Calculated properties

* K2AgMnBr6 (space group C2/m), spins ferromagnetic: r²SCAN net magnetization 0.4 μB per atom
* GeSe2 (germanium diselenide) (space group No. 122), biaxially strained by -1.5% in the (110) plane: MACE-MPA-0 (machine-learned potential) mean atomic volume 28 Å3/atom